Computed values

| Formula | Symmetry | Case | Theory | Remark | Result |
|---|---|---|---|---|---|
| ordered Cd0.2Zn0.8S0.4Se0.6 | #160 | biaxial ε_∥ = -2.4%, (0001) plane | optPBE-vdW | - | directionally averaged hole effective mass (harmonic mean) 0.275 m0 |
| GaRh2Mn | #139 | - | PBEsol+DMFT | - | maximum long-time d-shell magnetic moment in the paramagnetic phase 3.898 μ_B; largest instantaneous d-shell moment m_inst 4.016 μ_B |
| Ag3VS3Te | R3m | - | r2SCAN meta-GGA | without LO-TO splitting | ω_max(Γ) 409 1/cm |
| Ga7AlTe2Se6 | P3m1 | at 4 GPa | rev-vdW-DF2 | - | cell volume per atom 24 A^3/atom |
| TiNiZn4Cd2 | P4/mmm | on the lattice of MnNiZn4Cd2 | DFT (PBEsol) | - | mean distance to the closest neighbouring atom 2.688 angstrom; average Ti-site bond length (12 nearest neighbors) 2.777 angstrom |
| Sn4Co3 | #12 | magnetic ordering: ferromagnetic | vdW-DF-C09 | - | DOS within ~0.4 eV of E_F 0.976 states/eV per atom; DOS spin polarization near E_F -18.41 %; maximum atom-resolved spin moment 0.370 μ_B |
| HfAl2SrO6 | #155 | - | SevenNet-l3i5 (machine-learned potential) | - | ΔH_f -3.0 eV/atom |
| C2INO | #2 | - | vdW-DF-C09 | doubtful: it includes the strain energy of another functional's geometry | ΔH_f 0.1 eV/atom |
| ordered Zr3Mo0.5W0.5N6 | #8 | [010] axis strained by +1.5%, remaining dimensions unchanged | r2SCAN meta-GGA | - | total energy per atom referenced to zero strain 3.014 meV/atom; σ_uniaxial (tensile > 0) 5.505 GPa |
| InCd2AgSe4 | #8 | constrained to the AgCd2GaSe4 lattice | HSEsol | - | theoretical bandgap 0.7 eV |
| Ba2SnAsBi | #36 | - | DFT (PBEsol) | - | ΔH_f -0.8 eV/atom |
| KLi2LaBr6 | R3 | - | MACE-MPA-0 (machine-learned potential) | without LO-TO splitting | ω_max(Γ) 222 1/cm |
| MnLa2O4 | #69 | - | SOGGA | doubtful: it includes the strain energy of another functional's geometry | ΔH_f -2.8 eV/atom |
| CH8N4O4Te | #2 | biaxial ε_∥ = +2%, (100) plane | r2SCAN+rVV10 | - | directionally averaged hole effective mass (harmonic mean) 2.603 m0; total energy per atom referenced to zero strain 0.332 meV/atom; mean biaxial stress (tension positive) 0.204 GPa |
| MnCu2Sb | Fm-3m | - | DFT (PBEsol) | - | cell volume per atom 15 A^3/atom |
| NiCaCl6 | #148 | - | PBEsol+U | - | bulk elastic modulus 43 GPa |
| RuSr2LiO6 | #87 | - | r2SCAN meta-GGA | - | v_t (polycrystal) 2.688 km s⁻¹; θ_D from elastic constants 393.2 K |
| cobalt mononitride (CoN) | #216 | - | r2SCAN meta-GGA | - | DOS within ~0.2 eV of E_F 0.720 states/eV per atom; average Fermi velocity 5.006 10⁵ m/s |
| ordered MgS0.25Se0.5Te0.25 | #21 | uniaxial [001] strain of -1.6% | HSE06 hybrid DFT | - | theoretical minimum direct band gap 3.245 eV |
| Y4AlSb5 | I4/m | - | HSE06 hybrid DFT | - | DOS within ~0.2 eV of E_F 0.210 states/eV per atom |
| C10H6Te2 | #2 | under biaxial strain of -3.6% in the (001) plane, other dimensions fixed | rVV10 | - | directionally averaged hole effective mass (harmonic mean) 1.286 m0; total energy per atom referenced to zero strain 3.853 meV/atom; mean biaxial stress (tension positive) -1.647 GPa |
| CrBaF6 | #225 | - | MACE-MPA-0 (machine-learned potential) | - | G_Hill 19.16 GPa; Hill Young's modulus E_H 49.31 GPa; elastic constant C11 89.70 GPa; elastic constant C12 12.93 GPa; elastic constant C44 11.56 GPa; Poisson's ratio (Hill) 0.287 |
| Ga3Zn3Hf | #166 | under biaxial strain of -1.5% in the (0001) plane, other dimensions fixed | r2SCAN+SOC | - | theoretical bandgap 0.0 eV |
| FeNb2S6 | Cm | -0.8% uniaxial strain along [010] | r2SCAN+D3(BJ) | - | cell volume per atom 18 A^3/atom |